First-principles data

Ca2CuAlO5 (space group Ima2), at 600 K; r²SCAN; lattice thermal conductivity 2.5 W/(m K); isotopically pure lattice thermal conductivity 2.5 W/(m K); lattice thermal conductivity in 100 nm grains 2.2 W/(m K); lattice thermal diffusivity 0.75 mm²/s; isochoric heat capacity 3.31 MJ/(m³ K); heat capacity weighted anharmonic linewidth percent of frequency 5.9